At the HSE level, MgBa3O [Pm-3m, no. 221] shows a mean density of states in a window of roughly ±0.2 eV centred on EF of 0.693 states/eV per atom. According to GGA-PBEsol, Al3CoRh2Ti3 [P-62m, no. 189] (remark: without LO-TO splitting) has a highest optical phonon frequency at Γ of 372 cm⁻¹. At the B1WC level, ordered Sc0.2In0.4Ga0.4N [Imm2, no. 44] shows a calculated band gap Eg of 1.79 eV. According to r2SCAN+rVV10, ordered In2Si1.5Ge0.5O7 [Pm, no. 6] has a calculated minimum direct band gap of 3.002 eV. At the optPBE-vdW level, Cu2Al2SeS3 [Pm] shows a hole effective mass (harmonic mean over directions) of 1.093 m₀ and an enthalpy of mixing ΔH_mix from the P42/m end members CuAlSe2 and CuAlS2 of 0.776 meV atom⁻¹. At the GGA-PBEsol level, YSc3Zn4 [P4/mmm] shows a V/N of 19.0 Å3/atom. According to r²SCAN, BiRbSTe [R3m, no. 160] has a V/N of 33.7 Å3/atom. According to RS-DDH, BaSrO4 [Cmmm] (+1% biaxial strain in the (100) plane, other dimensions held) has a calculated minimum direct band gap of 5.504 eV. According to DD-RSH-CAM, NiLiCsF6 [P312, no. 149] (on the lattice of CsLiPdF6) has a calculated minimum direct band gap of 8.866 eV. At the GGA-PBEsol level, MgMoN2 [P63/mmc] (+4.5% biaxial strain in the (10-10) plane, other dimensions held) (remark: without LO-TO splitting) shows a highest optical phonon frequency at Γ of 703 cm⁻¹. According to HSE, Hf2SiO [P63/mmc, no. 194] (+0.5% biaxial strain in the (0001) plane) has a calculated band gap Eg of 0.00 eV. According to r²SCAN, Cd5PbTe5S [R3, no. 146] (remark: doubtful) has a relative permittivity εr (electronic contribution, averaged over directions) of 7.772 and a long-wavelength index of refraction (isotropic average) of 2.788. At the r2SCAN+rVV10 level, CuC2N2S2 [P-1, no. 2] shows a net magnetic moment μ of 0.00 Bohr magnetons per atom. According to HSE, Nb3CON [Imm2] has a calculated band gap Eg of 0.00 eV. According to optPBE-vdW, Al3In2N3P2 [R3m, no. 160] (on the lattice of Ga2Al3N3P2) has a mean density of states in a window of roughly ±0.2 eV centred on EF of 0.115 states/eV per atom. At the GGA-PBEsol level, MoKCs2BrF5 [I4mm, no. 107] (-1.5% biaxial strain in the (001) plane) shows a net magnetic moment μ of 0.30 Bohr magnetons per atom.